cubic C (carbon) (Fd-3m), C–Ge complex (C(i)–Ge(C)), Cs-symmetric defect, net charge -2 | PBEsol at r2SCAN's lattice (remark: the defect has a further local mode, which wasn't calculated) | average C–C bond length over 2 bonds to the defect C: 1.355 Å